Simulation summary

With PET-OMAD-S (machine-learned potential), we obtain for rhombohedral CdHg₄SeTe₄ in R3m (remark: without LO-TO splitting) a maximum zone-center phonon frequency (no LO-TO splitting) of 161 cm-1.